DFT results

isolated Cu adatom on Ru(0001) under 1.5% biaxial compressive strain by r²SCAN+rVV10 (remark: the program warned about an electronic state) => energy in the hcp hollow less that in the fcc hollow -0.035 eV
cubic AsB, F interstitial, -1 charge state, excluding phonon scattering by free carriers by HSE06 (partly with r²SCAN force constants) + T-matrix and Boltzmann transport (remark: the same calculation in r2SCAN missed its lab check on dopants that give free carriers) => lattice thermal conductivity at 300 K (1e17 defects/cm³) 1610 W/(m K), lattice thermal conductivity at 300 K (1e18 defects/cm³) 1500 W/(m K), lattice thermal conductivity at 300 K (1e19 defects/cm³) 957 W/(m K), lattice thermal conductivity at 300 K (1e20 defects/cm³) 308 W/(m K), lattice thermal conductivity at 300 K (1e21 defects/cm³) 99.1 W/(m K)
reaction MoCp2* + O* → Mo(cyclo[CCHCHCHCH])(Cp)* + OH* on Mo(111) by harmonic transition-state theory on rev-vdW-DF2 (remark: this method missed its lab check on barriers; a lower minimum than the products' lies just after the saddle) => log10 of the backward rate constant in s⁻¹ (300 °C, per site at unit coverages) 8.2
amorphous HfO2 with 6.7 OH per nm², reaction CH3O3S* + H* → MeSO3H at a full inhibitor layer of methanesulfonic acid (bound by MeSO3H + OH* → CH3SO3* + H2O; 4.2 per nm²), 1.19 nm² cell by ωB97M-V//r²SCAN+rVV10 (remark: r2SCAN+rVV10 missed its lab check on layers' densities and losses; one patch of a glass that a learned potential made) => reaction energy (to the separated products) 2.52 eV
a-AlN, reaction Al-N + HF → Al-F + H-N of one molecule with one Al-N bond, for one 1.99 Å Al–N linkage taken as typical, its attacked Al having 4 bonds to N and its outgoing N bridging 4 Al at 102°, 103° and 126° to the linkage by PBE0-D3(BJ) on r²SCAN+rVV10 geometries (remark: a learned potential made the glass) => calculated gap of the cell at Γ (before the molecule comes) 4.45 eV
gas-phase dissociation Sc(SiMe3)Cl2⁺ (rearranged) → ScCl2 + SiMe3⁺ by ωB97M-V//ωB97X-D3(BJ) (remark: not checked against measurements) => dissociation energy at 0 K 1.04 eV
magnesium- and zirconium-codoped wurtzite AlN, with 25% and 25% of cation sites occupied, respectively, cell and ions relaxed to zero stress, single Al24Mg12Zr12N48 SQS cell by HSE06 hybrid DFT (remark: this method missed its lab check) => calculated band gap (counting any defect levels) 3.0 eV
pre-reaction complex of the gas-phase ligand exchange NbI5 + AlCl3 → NbClI4 + AlCl2I, spin singlet by ωB97X-D3(BJ) => Nb-I distance (bond that the reaction breaks) 2.82 Å, Nb-I Mayer bond order (bond that the reaction breaks) 0.81, Al-Cl distance (bond that the reaction breaks) 2.11 Å, Al-Cl Mayer bond order (bond that the reaction breaks) 1.11, Nb-Cl distance (bond that the reaction forms) 4.35 Å, Nb-Cl Mayer bond order (bond that the reaction forms) 0.02